α-cristobalite SiO2(101) slab with 4.9 single Si–OH groups per square nanometer of surface, reaction O-InMe2* + H → O-InMe(CH2)* + H2 (hydrogen abstraction by a radical; following O-H* + InMe3 → O-InMe2* + CH4; the grafted In is bonded to one O and one OH of the surface), calculated in a cell of 1.63 square nanometers; r²SCAN+rVV10 (remark: not checked against measurements); E_act (adsorbed reactants → TS): 0.24 eV; transition state energy ETS referenced to the non-interacting reactants: 0.22 eV; reverse energy barrier from the product state before desorption: 0.41 eV; overall activation energy (maximum energy increase from any state to any later state, including desorption): 0.24 eV
otherwise H-covered Si(001)-(2×1) with SB steps (rebonded), reaction C2H2(g) → C2H2* (addition to dangling bonds; one C atom bonds to each site) at two neighbouring rebonded atoms at a step's foot (bare Si and bare Si), cell cross-section 4.73 nm² parallel to the surface; r²SCAN+rVV10 (remark: this method missed its lab check on barriers; a barrierless path may exist); barrier height referenced to the adsorbed state: 0.06 eV; relative energy of the transition state (zero = separated reactants): -0.97 eV; reverse barrier height Eb,rev: 2.37 eV; overall energy barrier (largest rise from any state to a later one): 0.06 eV
clean Si(001)-2×1 with a single Ge atom immediately beneath the site, reaction Si2H6(g) → Si2H5* + H* (dissociative adsorption) at the two atoms of one dimer (bare Si and bare Si), cell cross-section 2.36 nm² parallel to the surface; rev-vdW-DF2//r²SCAN+rVV10 (remark: r2SCAN+rVV10 missed its lab check on barriers); barrier height referenced to the adsorbed state: 0.24 eV; relative energy of the transition state (zero = separated reactants): -0.36 eV; reverse barrier height Eb,rev: 1.95 eV; overall energy barrier (largest rise from any state to a later one): 0.24 eV
a-Si3N4 surface bearing 4.3 NH2 groups and 4.3 NH groups per nm², reaction CHO2* + H2O → HCOOH + OH* at a full inhibitor layer of HCOOH (bound by HCOOH + NH2* → CHO2* + NH3; 4.3 per nm²), cell footprint 1.16 nm²; HSE06-D3(BJ)//r²SCAN+rVV10 (remark: r2SCAN+rVV10 missed its lab check on layers' densities and losses; its edge-sharing tetrahedra may be unusually reactive; one patch of a glass that a learned potential made; the slab has a lower form); surface reaction barrier starting from the adsorbed state: 0.77 eV; ΔETS (vs. separated reactants): 0.29 eV; reaction energy to the adsorbed products, relative to the separated reactants: -0.23 eV; reaction energy to the fully separated products, referenced to the separated reactants: -0.09 eV; desorption energy of the gaseous by-product: 0.14 eV